First-principles data

Hf₂O₁₂SV₂ (Cc, #9) / r2SCAN shifted to the HSE06 gap / refractive index at 589 nm (at 46° from a) 1.84 / refractive index at 589 nm (along b) 1.88 / refractive index at 589 nm (at 11° from c) 1.88
LaRuZn₂ (Pnma, #62) / DFT-r2SCAN / nearest neighbours (Ru–Zn) 2.56 Å / nearest neighbours (Zn–Zn) 2.56 Å / nearest neighbours (La–Ru) 2.72 Å
FeIrMg₂O₆ (R3, #146) / r2SCAN+U / states at the Fermi level per eV per atom of its element (Fe 3d) 0.010 / states at the Fermi level per eV per atom of its element (Ir 5d) 0.43 / states at the Fermi level per eV per atom of its element (O 2p) 0.056
FrTe₂Tl (I4/mcm, #140) / r2SCAN+rVV10 shifted to the HSE06 gap / calculated onset above band gap 0.97 eV / onset of direct absorption at 10 per μm 2.06 eV / direct absorption at 589 nm 14 per μm / efficiency of an ideal solar cell 0.5 μm thick by direct absorption 10.1 %